Simulation summary

We ran r2SCAN+SOC on the (010) surface plane of TaSn2 (Fddd) (film thickness 9.8 Å) (remark: doubtful: it includes the strain energy of another functional's geometry) and found that its surface energy is 1.27 J/m2.
When Ge substituting for Bi in Bi2Ti4O11 (C2/m) (1 in 6) is calculated with DFT (r2SCAN), the lattice constant a is 14.78 Å, the lattice constant b is 3.758 Å, the lattice constant c is 10.20 Å, the mean distance from the doped site to its 5 nearest neighbours is 2.247 Å and the change in volume per atom is 0.185 %.
We ran MGGAC on the (100) surface plane of TaAsTe (Immm) (film thickness 3.6 Å) and found that its work function is 4.32 eV.
When V substituting for Mn in L12 MnNi3 (Pm-3m) (1 in 8) is calculated with optPBE-vdW (remark: doubtful), the net spin moment of the cell is 32.49 μB.
When NaLi3S4 (C222) is calculated with DFT (r2SCAN), the theoretical band gap is 1.87 eV.
When a S dopant on an As site (site 1 of 2) in Y4As3Sb (Cmmm) (1/12 substitution) is calculated with HSE12s, the density of states within about 0.4 eV of the Fermi level is 0.105 states/eV per atom.
When a neutral N interstitial in BaBe2N2 (I4/mcm) (30 atoms per supercell) is calculated with revM06, the theoretical widest gap near the Fermi level is 3.111 eV, the theoretical gap between filled and empty levels is 3.111 eV, the net spin moment of the cell is 1 μB and the largest spin moment on one atom is 0.310 μB.
When Ca2PdIn (P4/mmm) is calculated with DFT (PBEsol), the formation energy is -0.55 eV/atom.
When CaNiRuGe2 (I-4m2) is calculated with hybrid DFT (HSE06), the density of states within about 0.4 eV of the Fermi level is 0.267 states/eV per atom.
We ran r2SCAN+rVV10 on the (100) surface plane of FeIrB (Fdd2) (film thickness 8.4 Å) and found that its net magnetic moment is 0.99 μB/atom.
We ran DFT (PBEsol) on Ga2AlN2P (Imm2) and found that its elastic Debye temperature is 574.0 K.
We ran DFT-LDA on Y2SbTe (P4/mmm) (remark: doubtful: it includes the strain energy of another functional's geometry) and found that its formation energy is -1.34 eV/atom.